Computed values

KIn₃S₅ (R32, #155) / r²SCAN+rVV10 with independent particles and HSE06's gap / Abbe value: 13.1
Ba4BiZr2SbO12 (R3) / r²SCAN with independent particles and HSE06's gap / Abbe value: 26.1 / variation of the optical absorption onset with polarisation: 0.00 eV / independent-particle electronic dielectric constant: 4.38 / maximum theoretical power conversion efficiency (PCE) of a solar absorber layer 500 nm thick: 0.0 % / α(589 nm): 0.00 per μm
LiCa₃Mg₅P₅S (P3m1, #156) / r²SCAN with independent particles and G0W0's gap / Abbe value: 13.4 / variation of the optical absorption onset with polarisation: 0.10 eV / independent-particle electronic dielectric constant: 5.93 / maximum theoretical power conversion efficiency (PCE) of a solar absorber layer 500 nm thick: 0.4 %
YSiHBrF₃ (Pm, #6) / r²SCAN with independent particles and HSE06's gap / Abbe value: 20.0 / variation of the optical absorption onset with polarisation: 1.98 eV / independent-particle electronic dielectric constant: 3.07 / maximum theoretical power conversion efficiency (PCE) of a solar absorber layer 500 nm thick: 0.5 % / α(589 nm): 0.00 per μm
CaZr₂O₅ (P2₁/c, #14) / r²SCAN with independent particles and HSE06's gap / Abbe value: 41.7 / variation of the optical absorption onset with polarisation: 0.24 eV / independent-particle electronic dielectric constant: 4.46 / α(589 nm): 0.00 per μm
Rb₃MgTiBr₉ (P6₃22, #182) / r²SCAN with independent particles and HSE06's gap / Abbe value: 6.7 / variation of the optical absorption onset with polarisation: 0.01 eV / independent-particle electronic dielectric constant: 3.61 / maximum theoretical power conversion efficiency (PCE) of a solar absorber layer 500 nm thick: 5.3 % / α(589 nm): 0.00 per μm
Tl₄ZnNb₂O₈ (C2/m, #12) / r²SCAN with independent particles and HSE06's gap / Abbe value: 14.1 / variation of the optical absorption onset with polarisation: 0.53 eV / independent-particle electronic dielectric constant: 4.45 / maximum theoretical power conversion efficiency (PCE) of a solar absorber layer 500 nm thick: 1.5 % / α(589 nm): 0.00 per μm
rhombohedral Pb₂ScNbO₆ (R3, #146) / r²SCAN with independent particles and HSE06's gap / Abbe value: 20.9 / variation of the optical absorption onset with polarisation: 0.00 eV / independent-particle electronic dielectric constant: 5.62 / maximum theoretical power conversion efficiency (PCE) of a solar absorber layer 500 nm thick: 0.0 % / α(589 nm): 0.00 per μm